[r2SCAN with spin-orbit coupling, self-consistent] Fe2TaC [I4/mmm, no. 139]: K (self-consistent r2SCAN+SOC) = -3.39 MJ/m³, magnetocrystalline anisotropy energy per magnetic site in r2SCAN with self-consistent spin-orbit coupling = -0.502 meV